Calculated properties

| compound | symmetry | case | theory | remark | result |
|---|---|---|---|---|---|
| interstitial H in amorphous In-Ga-Zn oxide (In:Ga:Zn = 1:1:4) | - | 156-atom sample no. 5 | HISS + transition-state theory with r2SCAN prefactors | a learned potential made the glass; the activation energy is too high, to judge by measurements | log10 of the defect's diffusivity in cm²/s (charge +1, at 100 °C) -19.9; log10 of the defect's diffusivity in cm²/s (charge +1, at 200 °C) -15.7; log10 of the defect's diffusivity in cm²/s (charge +1, at 300 °C) -13.0; log10 of the defect's diffusivity in cm²/s (charge +1, at 400 °C) -11.1 |
| amorphous indium-zinc oxide (2:1 In:Zn) | - | O atom (bonded to 4 In; 3.43 Å from the defect) at an O vacancy (charge 0; the missing O was bonded to 4 In; nearest metals In at 1.7 Å, In at 2.4 Å, In at 2.5 Å, In at 2.8 Å and Zn at 3.7 Å) | r2SCAN meta-GGA | not checked against measurements; a learned potential made the glass; includes a lasting rearrangement of the glass; with the core hole its sign may differ | initial-state O 1s binding-energy shift (relative to its element's mean in the defect-free film) 0.15 eV; initial-state O 1s binding-energy shift (relative to the same atom without the defect) 0.54 eV |
| SiO₂ on biaxially strained Si₀.₇₅Ge₀.₂₅(001) (in-plane lattice constant of Si) | - | Si dangling bond (backed by two Si and one Ge, a model of the Pb1 centre) with P in place of the Si near the interface, 1.0 angstroms inside the Si₀.₇₅Ge₀.₂₅ from interface 1 | HISS | one site in one model; not checked against measurements | passivation reaction energy (negative if exothermic) exchanging atoms with black P and Si (Fermi level at mid-gap of Si0.75Ge0.25) -1.55 eV |
| N dopant at the O site of amorphous In-Zn-O with cation ratio In:Zn = 5:1 | - | averaged over sites | HISS | a learned potential made the glass; not checked against measurements, and a related check on crystals missed; a single hole may be bound too weakly | effective correlation energy U 0.15 eV |
| amorphous gallium-zinc oxide (1:2 Ga:Zn) | - | Zn atom (bonded to 4 O at 2.00 to 2.05 Å), undefected host, quenched structure no. 7 | LAK on r2SCAN geometries | such values missed their lab check; a learned potential made the glass | quadrupole coupling C_Q of ⁶⁷Zn -18.8 MHz |
| the reaction AlH(CH3)2* → Al(CH3)2* + H* on Al/Ni-terminated NiAl(110) precovered with 2.4 acac per nm² | - | 1.64 nm² cell, acac: acetylacetonate | harmonic transition-state theory on r2SCAN+rVV10//rev-vdW-DF2 | the same calculation in rev-vdW-DF2 missed its lab check on clean surfaces' barriers; the layer rearranges into a lower form than its reference | log10 of the backward rate constant in s⁻¹ (300 °C, per site at unit coverages) 7.4 |
| β-Ga2O3 | C2/m | P on O's site, on the O site with 3 Ga neighbours at a mean 1.91 Å, net spin 0 μB at charge +1 and 1 μB at charge 0, in a metastable form at charge +1 | DD-r2SCAN | a lower electronic state was found; one charge is never the lowest (negative U); other motions may carry the capture; one vibration describes it poorly; the host also self-traps holes; from an extrapolated curve; such barriers missed their lab check, and real ones can be far lower | Marcus capture barrier (hole capture at charge 0) 0.13 eV |
| TiBr on Al-terminated Al₃Ti(110) with 5.7 preadsorbed Al(CH₃) per nm² | - | slab cell with a surface area of 1.4 nm² | optB88-vdW//rev-vdW-DF2 | the same calculation in rev-vdW-DF2 missed its lab check on clean surfaces; the layer rearranges into a lower form than its reference; the program warned about an electronic state; the search may have missed a lower arrangement of the layer | change in adsorption energy from the clean surface (positive if weaker) -0.71 eV |